{"compound": "PtCoGe", "system": "film, in (010) orientation,, roughly 9 angstroms thick, using the ordered phase's crystallographic axes, outermost cobalt atoms replaced by ruthenium", "method": "HISS", "calculated band-gap energy [eV]": 0.00}